Simulation summary

Task: estimate the DFT-PBEsol result for NaAsF₆ in Fm3̄m (on the lattice of NaSbF6).
Answer: bulk modulus B 9 GPa

Q: What does DFT-PBE give for MgLi in Pm3̄m (on the lattice of MgAg)?
A: The bulk modulus B is 35 GPa.

Task: estimate the SevenNet-0 (machine-learned potential) result for cubic Mg₂Sn.
Answer: bulk modulus B 37 GPa
In experiments on it, the bulk modulus is 41.3 GPa (Voigt average from measured stiffnesses).

Task: estimate the PET-OMat-S (machine-learned potential) result for Zn₅HgSTe₅ in Cm.
Answer: bulk modulus B 43 GPa